Computed values

We ran r²SCAN+rVV10 on 1T-ZrS2 (#164) and found that its density ρ is 3.76 g/cm^3, its energy relative to the most stable decomposition products is -55 meV/atom and its E_coh is 5.84 eV atom⁻¹. As measured, ZrS2 (P-3m1) has a density of 3.87 g/cm³ (C6 (CdI2 type), 298 K) and a cohesive energy of 5.98 eV per atom (heats of formation).
When BaGeO7Te2 (#40) is calculated with DD-r²SCANH with spin-orbit coupling, the DD-r²SCANH Eg(min. direct) − Eg(fundamental) is 0.31 eV.